Calculated properties

compound & space group & case & functional & remark & result \\
\hline
monoclinic HfO2 & P21/c & Lu on Hf's site next to Zr on Hf's site, charge 0, spin 1/2, about C1 symmetry, nucleus: O with 2 Hf at 2.00 to 2.09 Å and 1 Lu at 2.14 Å, 2.86 Å from the atom with the most spin & PBEsol on HSE06 geometries & - & isotropic hyperfine parameter a for ¹⁷O -4.36 MHz; ¹⁷O anisotropic hfi parameter (A∥ − a)/2 -7.53 MHz; ¹⁷O NQCC 1.17 MHz; spin-up minus spin-down electron count in the atom's Voronoi cell 0.048 electrons \\
GaInZnO4 & R3m & platinum substitutional on gallium, ordered model, charge -1, Pt relaxed off the site & DFT-r2SCAN & - & Pt–O distance for the 2 nearest O atoms among the neighbors of Pt and of its initial site 2.02 Å; Pt–O bond-stretching force constant k (2 closest O among the neighbours of Pt and of its original site) 13.3 eV/Å²; Pt–O distance (3rd to 4th nearest O among the neighbors of Pt and of its initial site) 2.04 Å; radial force constant for the 3rd to 4th shortest Pt–O contacts (counting O atoms neighbouring Pt or its unrelaxed site) 10.7 eV/Å²; Pt–O distance (5th nearest O among the neighbors of Pt and of its original site) 2.61 Å; longitudinal spring constant between platinum and its 5th nearest oxygen atom among the neighbors of its relaxed and initial positions 1.3 eV/Å² \\
splitting of the Si–Si bond of the SiGe model cluster SiF3-Si(SiH3)(GeH3)2 in water with HF2⁻ as the etching species & - & 3 further explicit waters, etchant at 1 mol/L, associative path & ωB97M-V/SMD//B3LYP-D4 & this method missed its lab check; the vibrations don't confirm a saddle & electronic energy of the third transition state relative to the separated reactants (Si-Si breaks) -59.6 kJ/mol \\
CHOH adsorbed on Ru(10-15) precovered with 1.2 dmbd per nm² & - & 1.69 nm² cell, dmbd: 2,3-dimethylbutadiene & RPBE//rev-vdW-DF2 & the same calculation in rev-vdW-DF2 missed its lab check on clean surfaces; the clean surface's cell may differ in width & adsorption energy penalty vs. the clean surface (positive = weaker binding) -0.06 eV \\
amorphous In-Ga-Zn-O (In:Ga:Zn = 1:3:2) & - & O atom (bonded to 2 Ga and 1 Zn; 1.96 Å from the defect) at interstitial H (charge -1; as a hydroxyl; nearest metals Zn at 2.6 Å, Zn at 2.7 Å, Ga at 2.7 Å, In at 2.8 Å and Ga at 2.9 Å) & DFT-r2SCAN & not checked against measurements; a learned potential made the glass; metals trap two of the electrons, and in HSE06 such forms are almost never as stable as charge +1; without the cell's charged background, about 0.2 eV higher per unit of positive charge; with the core hole its sign may differ & O 1s binding energy shift in the initial-state approximation, relative to the O mean in the pristine film 0.21 eV; initial-state O 1s core-level shift (CLS) from the same atom's binding energy in the pristine structure 0.14 eV \\
clean Pt(111) surface & - & surface Pt atom (bonded to 9 Pt, and to Ta of the adsorbate; 0.1 Å above the adsorbate-free surface's top heavy atom; one of 2 alike) beside the adsorbed product of the step TaCl5 → TaCl4* + Cl*, coverage 0.94 per nm² & RPBE ΔSCF on r²SCAN+rVV10 geometries & its lab check passed, but had no case like this; the program warned about the relaxation's electronic state; the product may have lower forms & Pt 4f7/2 BE (vs. EF, one-point calibration to experiment) 71.20 eV; EB(Pt 4f7/2) − EB(substrate Pt 4f7/2) 0.14 eV \\
the reaction ZrCpCl2* + Al(CH3)2Cl2* → Zr(CH3)CpCl2* + Al(CH3)Cl2* on Al-terminated D023-ZrAl3(110) & - & - & RPBE//rev-vdW-DF2 & - & energy barrier measured from the isolated adsorbed reactants 1.80 eV \\
SiO2/Si(001) interface & - & O atom (bonded to 2 Si at 1.61 to 1.65 Å with an angle of 153°; 3.5 Å from the defect's centre; 0.4 Å into the amorphous SiO2 from the interface) at a Si dangling bond (backed by three Si) (charge 0; spin moment 1 μB; 0.8 Å into the Si from the interface) in a stack & r²SCAN ΔSCF on HSE06 geometries & atoms' shifts narrowly missed their lab check; one small model of the interface; the mean of any spin-split line & O 1s chemical shift relative to the same atom in the absence of the defect 0.00 eV \\
amorphous In-Zn oxide (In:Zn = 1:5) & - & Zn atom (bonded to 4 O; 3.29 Å from the defect) at an O vacancy holding two H (charge +2; as one H on metal and a hydroxyl; the missing O was bonded to 2 In and 2 Zn; nearest metals Zn at 1.8 Å, In at 2.4 Å, In at 2.4 Å, Zn at 2.8 Å and Zn at 3.6 Å) & DFT-r2SCAN & such values missed their lab check; a learned potential made the glass & electric quadrupole interaction constant C_Q(⁶⁷Zn) -19.1 MHz; EFG tensor asymmetry 0.34 \\
tetragonal TiSrO3 & I4/mcm & nickel substitutional on titanium, net spin 0 μB at charge 0 and 1 μB at charge -1 & DD-r²SCAN + one-dimensional multiphonon theory with HSE06 coupling & one charge is never the lowest (negative U); depends on the cell's size; may include a distortion of the host itself; from an extrapolated curve; other routes probably dominate; such values missed their lab check badly, and real capture can be far faster & electron capture cross section by direct multiphonon emission at 300 K for the defect in charge state 0 6.5e-22 cm² \\
single Ge atom adsorbed on a suspended 2H-MoTe2 monolayer & - & - & DFT-HSE06 & such sites, shapes and spins missed their lab check & dNN(Ge–Te), q = -1 2.64 Å; Δz of Ge above the outermost atomic plane (q = -1) 2.48 Å; Bader charge of the Ge atom in charge state -1 -0.01 e \\
the reaction Ti(C6H6)2* → Ti(C6H6)* + C6H6* on Si-terminated C54-TiSi2(111) precovered with 7.7 CH3 per nm² & - & 1.82 nm² cell & optB88-vdW//rev-vdW-DF2 & the same calculation in rev-vdW-DF2 missed its lab check on clean surfaces' barriers; the surface itself rearranges & Ea from the adsorbed reactant 1.78 eV; apparent activation energy relative to the gas-phase reactant 1.04 eV \\
amorphous In-Ga-Zn oxide (In:Ga:Zn = 1:1:2) & - & O atom (bonded to 4 Zn; 3.70 Å from the defect) at an O vacancy with one H 3.7 Å away (charge -1; as H on metal; the missing O was bonded to 2 Ga and 1 Zn; the metals nearest to the vacant site are Zn at 1.4 Å, In at 1.9 Å, Zn at 2.3 Å, Ga at 3.0 Å and Zn at 3.3 Å) & DFT-r2SCAN & not checked against measurements; a learned potential made the glass; metals trap two of the electrons, and in HSE06 such forms are almost never as stable as charge +1; without the cell's charged background, about 0.2 eV higher per unit of positive charge; with the core hole its sign may differ & O 1s binding energy shift in the initial-state approximation, relative to the O mean in the pristine film -0.32 eV; initial-state O 1s core-level shift (CLS) from the same atom's binding energy in the pristine structure -0.34 eV \\
Ti_Ni substitution at the Σ3 (111)[1-10] STGB in CsCl-type NiAl & - & 7.04 solute atoms per nm² & DFT-r2SCAN & the solute changed the boundary's structure & smallest distance between an titanium atom and any nickel atom 2.62 Å; smallest distance between an titanium atom and any aluminum atom 2.70 Å; Q_Bader of solute Ti 1.23 e; GB expansion along the plane normal, referenced to the clean GB 0.42 Å \\
ABC-type thermal ALD of W on W(110) (A = W(C6H6)2, B = O3, C = H2) & - & doses: 10 Pa for 2 s then 100 Pa for 10 s then 100 Pa for 10 s, with 5 s purges & a mean-field microkinetic model on rev-vdW-DF2 (worse than guessing on published processes) & this model missed its lab check; the model has no sink for the precursor's carbon, so any that stays limits growth; saturation is unsure, as dense layers rebuild the surface; no growth of W, with solid W17O47 favoured; that may be false, as this functional puts deposition too far uphill; the lack of growth may be false, as a ligand can't leave in the model & net growth per cycle of tungsten at a deposition temperature of 100 °C 0.00 atoms/nm²; net growth per cycle of tungsten at a deposition temperature of 200 °C 0.00 atoms/nm² \\
Pd in place of one Rh atom 4.0 Å below the Rh(110) surface & - & - & rev-vdW-DF2 & - & height h of Pd above the top atoms of the bare surface -3.93 Å; Pd off-centering distance 0.02 Å; Pd–Rh nearest-neighbour distance 2.68 Å; Bader charge of the palladium atom -0.08 e; maximum host-atom displacement 0.04 Å \\